DFT results

At the PBEsol level, Zn4IrY5 (P4/mmm) shows a near-Fermi-level density of states (DOS, window half-width ≈ 0.4 eV) of 0.750 states/eV per atom.
According to LDA, the (001) surface of aragonite calcium carbonate (15.9-Å-thick slab) (remark: doubtful: it includes the strain energy of another functional's geometry) has a surface energy σ of 0.71 J/m². When CaCO3 (R-3c) is measured, the surface energy is 0.23 J/m² (single crystal, 298 K).
According to HSE06, NiCoZr2Ge2 (Pmc21) has a ΔEf of -0.71 eV per atom.
According to TM, a Li dopant on a Sc site (Li_Sc) in scandium orthoaluminate perovskite (1-in-8 replacement) (remark: doubtful: it includes the strain energy of another functional's geometry) has an energy of substitution of 8.03 eV.
At the PBEsol level, the (010) surface of Al2MoTi (Imm2) (6.3-Å-thick slab) shows a surface energy σ of 2.08 J/m².
At the LDA level, a neutral Ba vacancy defect (Vac_Ba) (site 2 of 2) in Ru2ZrBa3O9 (P63/mmc) (30-atom supercell) shows a near-Fermi-level density of states (DOS, window half-width ≈ 0.4 eV) of 0.512 states/eV per atom.
According to HSE06, NiV2Ta (Ama2) (remark: doubtful: it includes the strain energy of another functional's geometry) has a ΔEf of -0.07 eV per atom.
At the AM05 level, a Ge dopant on an As site (Ge_As) in In6P4AsSb (P3m1) (1-in-4 replacement) (remark: doubtful: it includes the strain energy of another functional's geometry) shows an energy of substitution of 0.82 eV.
At the r2SCAN+rVV10 level, a Zr dopant on an Y site (Zr_Y) in YAG (yttrium aluminium garnet) (1-in-12 replacement) shows an energy of substitution of 2.23 eV.
At the HSE06+D3(BJ) level, an Ag dopant on a Pt site (Ag_Pt) in 1T-platinum(IV) selenide (P-3m1) (1-in-9 replacement) shows a near-Fermi-level density of states (DOS, window half-width ≈ 0.4 eV) of 0.136 states/eV per atom.
According to HISS, CuP2O4H4 (P21/c) (remark: doubtful) has a calculated largest eigenvalue gap in the neighborhood of the Fermi level of 5.309 eV.
At the r2SCAN+D3(BJ) level, a sheet of In2Sb2S3Te3 (Pm) (2-layer-thick film) shows a cleavage energy Ecl of 0.33 J/m².